Simulation summary

| Crystal | Symmetry | Case | Theory | Remark | Result |
|---|---|---|---|---|---|
| hafnium(III) nitride (HfN) | Fm-3m, #225 | Ge dissolved, chemical potentials bounded by the elemental phases or spontaneous vacancy formation, competing compounds not considered | PBEsol on r²SCAN geometries | not checked against measurements | Hf-rich equilibrium activation enthalpy of interstitial diffusion, with its most stable site as the zero of energy 9.08 eV; N-rich equilibrium activation enthalpy of interstitial diffusion, with its most stable site as the zero of energy 9.08 eV |
| MoP | P-6m2 | dissolved Si, rich limits set by the pure elements or spontaneous vacancies, ignoring other compounds | PBEsol on r²SCAN geometries | not checked against measurements | Mo-rich equilibrium activation enthalpy of interstitial diffusion, with its most stable site as the zero of energy 6.38 eV; P-rich equilibrium activation enthalpy of interstitial diffusion, with its most stable site as the zero of energy 4.86 eV |
| Hf | P63/mmc | dissolved Be | optB86b-vdW on r²SCAN geometries | the same calculation in r2SCAN missed its lab check | equilibrium E<sub>a</sub> for interstitial diffusion, from the ground-state site 1.80 eV |
| rhodium monosilicide (RhSi) | Pnma, #62 | W dissolved, chemical potentials bounded by the elemental phases or spontaneous vacancy formation, competing compounds not considered | RPBE on r²SCAN geometries | not checked against measurements | Rh-rich equilibrium activation enthalpy of interstitial diffusion, with its most stable site as the zero of energy 3.46 eV; Si-rich equilibrium activation enthalpy of interstitial diffusion, with its most stable site as the zero of energy 4.51 eV |